Calculated properties

Formula; Symmetry; Case; Functional; Remark; Result
Ag2PSbSr2; P-6m2; -; HSE06; doubtful; calculated band gap 0.2 eV
BiNiPd6; P4/mmm; -; OFR2; -; magnetic moment 0.2 μB/atom
MgO3V; Cmcm; under biaxial strain of -2% in the (010) plane; DSH; -; "onset of strong absorption (10 per μm) 7.520 eV; reflectance at 589 nm 5.625 %; refractive index at 589 nm 1.622; extinction coefficient at 589 nm 0.000; refractive index at 193 nm 1.782; extinction coefficient at 193 nm 0.000"
GeO3Pd; C2/m; -; r2SCAN+rVV10; -; median energy of the optical transitions 6.151 eV
HgMgPbSnTe4; P2/m; -; PBEsol; -; volume 29 Å³/atom
AsB4In2PSb4; Cm; -; PET-OMAD-S (machine-learned potential); -; formation energy 0.2 eV/atom
GaO2SSb; P4mm; -; LDA; -; volume 15 Å³/atom
Cd2S2SeZn; Imm2; -; r2SCAN; -; "lattice constant a 4.098 Å; lattice constant b 12.24 Å; lattice constant c 5.843 Å; density 4.909 g/cm³; mean distance to the nearest neighbour 2.426 Å"